Computed values

Compound, Space group, System, Theory, E_vac − E_F [eV]
orthorhombic Nb₃Pd, Cmmm, "(010)-oriented surface, 8.7 Å slab", DFT (PBEsol), 4.46